r2SCAN+U+rVV10 gives NaCo2(SO3)2(OH)·H2O (P-1) a ⟨V_Bader⟩(Na) of 9.0 Å3, a ⟨V_Bader⟩(Co) of 9.4 Å3, a ⟨V_Bader⟩(H) of 1.8 Å3, a ⟨V_Bader⟩(S) of 13.8 Å3 and a ⟨V_Bader⟩(O) of 14.2 Å3.
r2SCAN+U predicts that MgSnVF6 (P-31c) has a ⟨V_Bader⟩(Mg) of 4.5 Å3, a ⟨V_Bader⟩(Sn) of 20.1 Å3, a ⟨V_Bader⟩(V) of 10.6 Å3 and a ⟨V_Bader⟩(F) of 15.3 Å3.
r2SCAN gives Ni4Ca2GeSb3 (P-4m2) a ⟨V_Bader⟩(Ca) of 13.8 Å3, a ⟨V_Bader⟩(Ni) of 15.8 Å3, a ⟨V_Bader⟩(Ge) of 19.8 Å3 and a ⟨V_Bader⟩(Sb) of 25.5 Å3.
r2SCAN gives Y3Pt2Si3 (yttrium platinum silicide) (Cmcm) a ⟨V_Bader⟩(Y) of 15.1 Å3, a ⟨V_Bader⟩(Pt) of 25.6 Å3 and a ⟨V_Bader⟩(Si) of 20.0 Å3.
r2SCAN+rVV10 predicts that PrKSiSe4 (P21) has a ⟨V_Bader⟩(K) of 22.1 Å3, a ⟨V_Bader⟩(Pr) of 20.7 Å3, a ⟨V_Bader⟩(Si) of 7.8 Å3 and a ⟨V_Bader⟩(Se) of 37.2 Å3.
r2SCAN+rVV10 gives Cs6GaAs3 (cesium gallium arsenide) (P21/m) a ⟨V_Bader⟩(Cs) of 36.8 Å3, a ⟨V_Bader⟩(Ga) of 21.3 Å3 and a ⟨V_Bader⟩(As) of 43.8 Å3.
r2SCAN predicts that intermetallic ScZnSn (P63/mmc) has a ⟨V_Bader⟩(Sc) of 12.9 Å3, a ⟨V_Bader⟩(Zn) of 18.0 Å3 and a ⟨V_Bader⟩(Sn) of 28.5 Å3.
r2SCAN+U predicts that CsBaPuCl6 (cesium barium plutonium chloride) (P-31c) has a ⟨V_Bader⟩(Cs) of 40.5 Å3, a ⟨V_Bader⟩(Ba) of 28.4 Å3, a ⟨V_Bader⟩(Pu) of 20.6 Å3 and a ⟨V_Bader⟩(Cl) of 37.5 Å3.
r2SCAN gives Pd2Ni2Ti2ZrAs4 (Pm) a ⟨V_Bader⟩(Zr) of 13.6 Å3, a ⟨V_Bader⟩(Ti) of 10.4 Å3, a ⟨V_Bader⟩(Ni) of 13.0 Å3, a ⟨V_Bader⟩(Pd) of 17.6 Å3 and a ⟨V_Bader⟩(As) of 20.2 Å3.
r2SCAN gives CaHfP2O8 (P-3m1) a ⟨V_Bader⟩(Ca) of 12.8 Å3, a ⟨V_Bader⟩(Hf) of 9.9 Å3, a ⟨V_Bader⟩(P) of 2.7 Å3 and a ⟨V_Bader⟩(O) of 15.8 Å3.
r2SCAN gives intermetallic La3Ni2Zn4 (C2/m) a ⟨V_Bader⟩(La) of 23.2 Å3, a ⟨V_Bader⟩(Ni) of 20.7 Å3 and a ⟨V_Bader⟩(Zn) of 20.6 Å3.
r2SCAN gives La3Al2Ge2 (lanthanum aluminum germanide) (C2/m) a ⟨V_Bader⟩(La) of 24.9 Å3, a ⟨V_Bader⟩(Al) of 21.4 Å3 and a ⟨V_Bader⟩(Ge) of 34.5 Å3.
r2SCAN predicts that intermetallic Ce2MgNi2 (P4/mbm) has a ⟨V_Bader⟩(Ce) of 22.0 Å3, a ⟨V_Bader⟩(Mg) of 12.4 Å3 and a ⟨V_Bader⟩(Ni) of 22.6 Å3.
r2SCAN+U predicts that KGdNiO3 (potassium gadolinium nickel oxide) (Cmcm) has a ⟨V_Bader⟩(K) of 21.0 Å3, a ⟨V_Bader⟩(Gd) of 14.8 Å3, a ⟨V_Bader⟩(Ni) of 11.3 Å3 and a ⟨V_Bader⟩(O) of 17.4 Å3.
r2SCAN predicts that intermetallic Ba5Pd6 (Cmmm) has a ⟨V_Bader⟩(Ba) of 28.8 Å3 and a ⟨V_Bader⟩(Pd) of 29.7 Å3.
r2SCAN predicts that AuP2O6 (C2/c) has a ⟨V_Bader⟩(Au) of 24.1 Å3, a ⟨V_Bader⟩(P) of 3.0 Å3 and a ⟨V_Bader⟩(O) of 16.2 Å3.